crystal & symmetry & system & functional & result \\
\hline
MnW & Cmm2, #35 & - & DFT-PBEsol & unit-cell parameter a 3.121 Å; unit cell dimension b 4.248 Å; unit cell dimension c 12.12 Å; D_calc 14.81 g/cm^3; mean nearest-neighbour (NN) spacing 2.482 Å; shortest interatomic distance 2.336 Å \\
In4Te2SeS & P3m1, #156 & Bi_{Te} center (site 2 of 2), under -3% of biaxial strain in the (0001) plane, 25% Bi & PBE+D3(BJ) & unit-cell parameter a 4.024 Å; unit cell dimension c 17.47 Å; mean distance between the dopant and its 3 nearest neighbours 3.008 Å; change in cell volume per atom 1.014 % \\